Relaxed structures from a DFT study of vanadium (V, which isn't a vacancy) on La's site in La2O3 (P-3m1)

They can include metastable forms, forms that only their symmetry keeps from distorting, and reference structures, such as a clean host or a free molecule. Many lattices were held, and may come from another functional. Learned potentials proposed many of the starting structures, and made any amorphous part.

A supercell with the defect (47 La, 72 O and 1 V atoms, charge +1, net moment 1 μB), relaxed in HSE06:
120
Lattice="0 13.6321 0 11.8057 -6.816 0 0 -6.816 -12.254" pbc="T T T"
O 4.243 -6.973 -12.185
O 1.963 -3.05 -12.186
O 11.5 -0.161 -12.164
La 9.866 -7.949 -10.754
La 0.003 -4.554 -10.78
La 3.931 -4.55 -10.78
La 5.887 -1.131 -10.753
La 1.957 5.695 -10.793
La 5.911 -7.948 -10.733
La 7.849 -4.573 -10.728
La 11.77 -4.52 -10.745
La 1.963 -1.135 -10.747
La 9.826 -1.129 -10.73
La 7.898 2.243 -10.737
La 3.968 2.305 -10.746
O 1.968 -5.675 -10.156
O 7.931 -9.128 -10.125
O 11.775 -9.104 -10.064
O 9.824 -5.678 -10.11
O 3.966 -2.285 -10.07
O 7.81 -2.319 -10.116
O 5.911 1.14 -10.122
O 1.971 1.223 -10.144
O 0.015 4.531 -10.059
O 3.912 4.537 -10.069
O 5.903 -5.651 -10.037
O 9.838 1.165 -10.03
O 5.929 -7.958 -8.261
O 9.828 -7.944 -8.323
O 0.019 -4.56 -8.297
O 3.917 -4.56 -8.3
O 7.865 -4.546 -8.277
O 11.789 -4.55 -8.306
O 1.968 -1.112 -8.282
O 5.917 -1.127 -8.33
O 3.953 2.273 -8.314
O 7.873 2.274 -8.286
O 1.962 5.709 -8.334
O 9.807 -1.139 -8.249
La 11.79 -9.098 -7.681
La 9.824 -5.691 -7.656
La 3.954 -2.28 -7.684
La 7.845 -2.28 -7.653
La 5.916 1.124 -7.665
La 1.97 1.164 -7.718
La 7.896 4.539 -7.66
La 0.009 4.561 -7.672
La 3.919 4.567 -7.68
La 1.968 7.944 -7.666
La 5.886 -5.677 -7.637
La 9.851 1.146 -7.635
O 1.982 3.416 -6.173
O 7.934 -6.808 -6.084
O 11.786 -6.816 -6.127
O 9.878 -3.46 -6.088
O 5.854 -3.366 -6.122
O 1.971 -3.336 -6.099
O 3.972 0.009 -6.141
O 7.786 0.023 -6.076
O 5.849 3.352 -6.085
O 9.877 3.44 -6.126
O 0.024 6.785 -6.103
O 3.916 6.778 -6.11
La 1.96 -1.188 -4.778
La 3.986 2.306 -4.762
La 11.762 -4.527 -4.731
La 9.839 -7.951 -4.618
La 7.898 -4.567 -4.584
La 3.938 -4.508 -4.582
La 9.858 -1.151 -4.589
La 5.896 -1.124 -4.614
La 7.84 2.245 -4.58
La 11.803 2.295 -4.586
La 1.97 5.694 -4.62
La 5.886 5.671 -4.589
O 1.982 1.131 -4.121
O 7.887 -2.288 -3.969
O 9.839 1.13 -3.957
O 7.851 4.525 -3.968
O 1.971 7.983 -3.963
O 5.9 7.954 -3.956
O 9.9 -5.65 -3.91
O 3.855 -2.223 -3.9
O 5.824 1.181 -3.884
O 0.006 4.48 -3.932
O 3.936 4.478 -3.913
O 0.07 11.396 -3.911
V 1.996 1.125 -2.289
O 7.896 -4.564 -2.155
O 5.942 -1.159 -2.23
O 9.863 -1.158 -2.159
O 0.392 2.051 -2.163
O 7.859 2.253 -2.155
O 11.801 2.292 -2.162
O 1.963 5.727 -2.231
O 5.889 5.672 -2.161
O 9.802 5.659 -2.23
O 3.941 9.113 -2.156
O 1.935 -0.633 -2.114
O 3.49 2.061 -2.122
La 9.908 -5.727 -1.494
La 7.883 -2.287 -1.544
La 3.968 -2.215 -1.48
La 5.874 1.081 -1.473
La 9.843 1.126 -1.524
La 0.075 4.504 -1.504
La 7.862 4.531 -1.542
La 3.871 4.554 -1.486
La 11.77 4.594 -1.485
La 1.968 7.972 -1.537
La 5.907 7.952 -1.524
O 10.003 -3.517 -0.093
O 5.734 3.301 -0.107
O 1.964 10.443 -0.124
O 5.855 -3.373 -0.037
O 7.816 0.018 -0.026
O 11.803 -0.029 -0.013
O 9.886 3.438 -0.035
O 3.931 6.765 -0.043
O 7.913 6.82 -0.002
